Calculated properties

r²SCAN gives a Zn atom (bonded to 4 O; 3.38 Å from the defect) at interstitial H (charge -1; as a hydroxyl; nearest metals Zn at 2.5 Å, Zn at 2.7 Å, In at 2.8 Å, Zn at 2.8 Å and In at 3.1 Å) in amorphous indium zinc oxide with an atomic In:Zn ratio of 1:2 (remark: such values missed their lab check; a learned potential made the glass; it may ionize in a larger cell; metals trap two of the electrons, and in HSE06 such forms are almost never as stable as charge +1; includes a lasting rearrangement of the glass) a nuclear quadrupole coupling constant C_Q of ⁶⁷Zn of 27.8 MHz and an electric field gradient asymmetry parameter of 0.53.

HSE06 gives cobalt incorporated on the titanium sublattice in anatase titania (spin-polarized, total moment 3 μB at charge state 0 and 4 μB at charge state -1, not the lowest-energy structure but a metastable one at charge state 0) (remark: the same atoms are lower as another defect) a ΔQ (0/-1) of 2.83 amu^½ Å and a maximum displacement of any atom between the q = 0 and q = -1 geometries of 0.28 Å.